1. rutile germanium dioxide, Hg substituting for Ge, charge 0, spin 1, about D2h symmetry, nucleus: O with 3 Ge at 1.87 to 1.91 Å, 4.45 Å from the atom with the most spin, mean of 8 alike: DD-PBE0 on HSE06 geometries isotropic part of the ¹⁷O hyperfine tensor -1.14 MHz, anisotropic part b of the ¹⁷O hyperfine interaction (A∥ = a_iso + 2b) -1.21 MHz, ¹⁷O quadrupole coupling constant 7.99 MHz, local spin population from Voronoi analysis 0.012 electrons